{"formula": "bare Co(0001)", "case": "reaction CoCp2 → C10H9Co* + H* (by C-H scission; CoCp2 = bis(cyclopentadienyl)cobalt) at a full inhibitor layer of aniline (bound by aniline → C6H6N* + ½ H2; 2.0 per nm²), 1.47 nm² cell", "xc": "r2SCAN+rVV10", "remark": "an unconfirmed saddle; the inhibitors move aside, over an unknown barrier", "QTAIM charge of the reacting Co atom at the transition state [e]": 0.05, "QTAIM charge of the reacting C atom at the transition state [e]": -0.22, "QTAIM charge of the reacting H atom at the transition state [e]": -0.10}